Calculated properties

Calculations on a (11-20)-oriented platinum diarsenide surface in P-3m1 (5.4 Å thick) with DFT (PBE) yield a surface energy of 0.80 J/m2.
Calculations on the (100) surface of Ru5Si3 in Pbam (5.2 Å film) with PET-OMat-S (machine-learned potential) yield a surface energy of 2.41 J/m2.
Calculations on the (11-20) surface of w-BN in P63mc (5.1 Å film) with DFT-LDA (remark: doubtful: it includes the strain energy of another functional's geometry) yield a surface energy of 2.65 J/m2.
Calculations on a (11-20)-oriented GaAlNP surface in P3m1 (7.0 Å thick) with DFT-LDA (remark: doubtful: it includes the strain energy of another functional's geometry) yield a surface energy of 0.62 J/m2.
Calculations on the (010) facet of HfPtSi2 (hafnium platinum silicide) in Pmn21 (11.4 Å thick) with PET-OMat-S (machine-learned potential) yield a surface energy of 1.60 J/m2.
Calculations on a (100)-oriented body-centered tetragonal tin surface in I4/mmm (10.9 Å thick) with PBE+SOC (remark: doubtful: it includes the strain energy of another functional's geometry) yield a surface energy of 0.39 J/m2. In experiments on Sn (I41/amd), the mean surface energy is 0.68 J/m² (polycrystal).
With DFT (PBEsol), we obtain for the (10-10) facet of Ru2B3 (ruthenium boride) in P63/mmc (10.0 Å thick) a surface energy of 2.86 J/m2.
Calculations on the (10-10) surface of TiMoN2 in P-3m1 (12.2 Å film) with DFT-LDA yield a surface energy of 2.47 J/m2.
With PET-OMat-S+D3(BJ) (machine-learned potential), we obtain for the (010) facet of NbVO5 (niobium vanadium oxide) in Cm (7.4 Å thick) a surface energy of 0.60 J/m2.
Calculations on a (110)-oriented cobalt surface in Fm-3m (11.2 Å thick) with DFT (PBE) yield a surface energy of 2.46 J/m2. As measured, Co (Fm-3m) has a mean surface energy of 1.95 J/m² (solid at melting point).
Calculations on a (010)-oriented NbWGe2Si2 surface in Amm2 (9.4 Å thick) with DFT (PBEsol) (remark: doubtful: it includes the strain energy of another functional's geometry) yield a surface energy of 2.14 J/m2.
With DFT (PBEsol), we obtain for a (110)-oriented zinc blende cadmium telluride surface in F-43m (11.4 Å thick) a surface energy of 0.28 J/m2.
With r2SCAN meta-GGA, we obtain for the (100) facet of low cristobalite (silica) (5.0 Å thick) (remark: doubtful: it includes the strain energy of another functional's geometry) a surface energy of 0.80 J/m2. In the lab, SiO2 (amorphous) shows a mean surface energy of 0.26 J/m² (296 K, total surface energy (enthalpy), heat of solution).
Calculations on a (010)-oriented orthorhombic calcium fluoride surface (3.6 Å thick) with PET-MAD-S 1.6 (machine-learned potential) yield a surface energy of 0.46 J/m2. In experiments on CaF2 (fluorite, Fm-3m), the surface energy is 0.45 J/m² (controlled cleavage).
With LAK, we obtain for a (111)-oriented cuprite-type silver(I) oxide surface (11.1 Å thick) (remark: doubtful: it includes the strain energy of another functional's geometry) a surface energy of 0.64 J/m2.
Calculations on the (100) facet of LiCoAs (lithium cobalt arsenide) in P4/nmm (9.4 Å thick) with DFT (PBE) yield a surface energy of 1.08 J/m2.